Calculated properties

| crystal | symmetry | case | theory | remark | result |
|---|---|---|---|---|---|
| NiAl | Pm-3m | Re migration by the vacancy mechanism, on Ni's site, paired with a vacancy of Ni | RPBE on r2SCAN geometries | not checked against measurements | vacancy–solute binding energy, positive for attraction 0.07 eV |
| orthorhombic Hf0.5Zr0.5O2(100) on amorphous SiO2 | - | O atom (bonded to 1 Zr at 1.91 Å and 1 Hf at 1.95 Å with an angle of 154°; 2.2 Å from the defect's centre; 0.8 Å into the orthorhombic Hf0.5Zr0.5O2 from the interface) at an O vacancy (charge +2; 3.0 Å into the orthorhombic Hf0.5Zr0.5O2 from the interface) in a stack | HSE | one small model of the interface; the alloy is an ordered stand-in | ground-state intrinsic atomic orbital charge q_IAO of O -0.70 e |
| 4H-SiC | P6₃mc | B dopant on a C site neighboring a Mg dopant on a Si site, on the quasi-cubic site of C and the quasi-cubic site of Si, net spin 1 μB at charge +2 and 2 μB at charge +1 | HSE06 + one-dimensional multiphonon theory | it has rearranged away from the named sites; one charge is never the lowest (negative U); the same atoms are lower as another defect; from an extrapolated curve; other routes probably dominate; such values missed their lab check badly, and real capture can be far faster | direct multiphonon electron capture cross-section at 300 K, charge state +2 1.6e-20 cm²; direct multiphonon electron capture cross-section at 150 K, charge state +2 9.2e-21 cm²; direct multiphonon electron capture cross-section at 450 K, charge state +2 4.6e-20 cm²; direct multiphonon electron capture coefficient at 300 K for the defect in charge state +2 3.2e-13 cm³/s; activation energy of the electron capture cross-section near 300 K, charge state +2 0.05 eV; hole trapping cross-section at 300 K, direct multiphonon mechanism, trap charge +1 before capture 4.6e-23 cm² |
| amorphous Ga-Zn oxide (Ga:Zn = 2:1) | - | O atom (bonded to 3 Zn; 3.44 Å from the defect) at interstitial H (charge -1; as a hydroxyl; nearest metals Ga at 2.3 Å, Zn at 2.5 Å, Ga at 2.7 Å, Zn at 2.8 Å and Ga at 2.9 Å) | r²SCAN | such values missed their lab check; a learned potential made the glass; metals trap two of the electrons | ¹⁷O quadrupolar coupling constant C_Q 5.59 MHz; quadrupole asymmetry parameter η 0.57 |
| reaction Ti(N(CH3)2)3(Cp)* → Ti(N(CH3)2)3* + (Cp)* on Si-terminated C54-TiSi2(111) precovered with 4.4 I per nm² | - | 1.82 nm² cell | RPBE//rev-vdW-DF2 | the layer rearranges into a higher form than its reference, and a lower one may exist; only an estimate, as no saddle converged; it binds differently on the clean surface | change in transition-state energy from the clean surface, with both energies relative to the gas 1.74 eV |
| Ti-site co-substituted BaTiO₃ perovskite (1 Sc + 1 Nb, 8-f.u. cell) | - | lowest arrangement found, stress-free, space group Cm | r2SCAN+rVV10 | not checked against measurements | effective coordination number of Ti 5; maximum displacement d_max of Ti from its ideal site 0.20 Å; average Nb bond length 1.990 Å; length of the shortest bond to any niobium atom 1.947 Å; effective coordination number of Nb 5.9; maximum displacement d_max of Nb from its ideal site 0.08 Å |
| wurtzite GaN with 8.33% Mg and 8.33% Hf on the cation sublattice | - | (0001) film at +2% biaxial strain, one quasi-random Ga40Mg4Hf4N48 cell, uniform polarization reversal through the layered hexagonal structure | r2SCAN+rVV10 | - | average anion displacement relative to the cations 1.157 Å; path-averaged effective charge of an anion -3.06 e |
| non-crystalline In-Ga oxide of metal composition In:Ga = 2:1 | - | O atom (of a hydroxyl; neighbours In at 2.26 Å (which has 6 O), In at 2.32 Å (6 O); H at 0.973 Å; 0.97 Å from the defect) at interstitial H (charge +1; as a hydroxyl; nearest metals In at 2.5 Å, Ga at 2.6 Å, In at 2.6 Å, Ga at 2.8 Å and In at 2.8 Å), 1 eV broadening, energy scale calibrated to ZnO's measured peak | LAK with a full core hole on r2SCAN geometries | such values missed their lab check; a learned potential made the glass | O K-edge absorption threshold (taken at a cross-section of 0.25 Mb) 533.12 eV; absorption-weighted mean photon energy ⟨E⟩ at the O K edge from 528 to 548 eV 538.83 eV; O K-edge XAS peak position (1st of 2 peaks) 535.9 eV; E_peak (O K-edge XAS, 2nd of 2 peaks) 539.6 eV |
| Y,Mo-codoped polar orthorhombic Hf₀.₅Zr₀.₅O₂ (Pca2₁) with 12.5% Y and 6.25% Mo on the cation sites | - | stress-free, one quasi-random Hf13Zr13Y4Mo2O64 cell | r2SCAN+rVV10 | not checked against measurements | Hill average of the bulk modulus, K_H 186 GPa; shear modulus (Voigt–Reuss–Hill average) 97 GPa |
| Ga₂O₃(010) (β phase) after fluorination, 2.9 terminal and 8.7 bridging F atoms per nm² | - | surface Ga atom (bonded to 2 O and 2 F, and to Cl of the adsorbate; 1.2 Å below the adsorbate-free surface's top heavy atom; one of 2 alike) beside reacted SiMe3Cl (split into C3H9Si (on F) and Cl (on Ga)), coverage 0.73 per nm² | HSE06 ΔSCF on r2SCAN+rVV10 geometries | its lab check passed, but had no case like this; the surface is metastable, as it has a lower form; its calibration, in a metal, may not carry over; other products may be lower | Ga 2p3/2 binding energy (referenced to the vacuum level of the adsorbate-free surface, calibrated to one measured line) 1125.69 eV |
| a-InGaZnO (In:Ga:Zn = 2:3:1) | - | O atom (bonded to 2 Ga and 1 Zn at 1.82 to 2.04 Å), defect-free, quenched sample 6 | HSE06 on r2SCAN geometries | such values missed their lab check; a learned potential made the glass | ¹⁷O quadrupolar coupling constant C_Q 5.77 MHz |
| pristine Re(0001) | - | ordered monolayer of the amine C8H19N (R-NH2 → RNH2*, R = octyl), 4.36 molecules per nm², 2 per cell | rev-vdW-DF2 | this kind of calculation missed its lab check | d_SAM (top uncoated-surface atom to top adsorbate atom, excl. H) 10.1 Å |